Simulation summary

* I₄KRb₃ (Cmmm, No. 65), (001)-plane biaxial strain: -3%: r²SCAN maximum distance from K to its first-shell neighbors 3.604 Å, ε_⊥ (normal to the (001) plane) 2.537 %
* K2PtS2 (Cmc21), at 4 GPa: r²SCAN maximum distance from K to its first-shell neighbors 4.061 Å, volume change -8.349 %
* As₂K₃Na₆P (Immm, No. 71), (010)-plane biaxial strain: -3%: HSE06 maximum distance from K to its first-shell neighbors 3.157 Å, ε_⊥ (normal to the (010) plane) 2.548 %
* KLiS₂Sn (C2/m, No. 12), external pressure of 2 GPa: HSE06 maximum distance from K to its first-shell neighbors 3.515 Å, volume change -10.79 %
* AlK₃P₂ (Ibam, No. 72), (001)-plane biaxial strain: +2.4%: r²SCAN maximum distance from K to its first-shell neighbors 3.921 Å, ε_⊥ (normal to the (001) plane) -1.039 %
* KO₄TaTl₂ (Cm, No. 8), (001)-plane biaxial strain: -1%: r²SCAN maximum distance from K to its first-shell neighbors 2.744 Å, ε_⊥ (normal to the (001) plane) 0.560 %
* CdK₂S₄Sn (C2, No. 5), uniaxial strain ε = +1.6% along [010]: r²SCAN maximum distance from K to its first-shell neighbors 3.545 Å, mean lateral strain ε_lat -0.482 %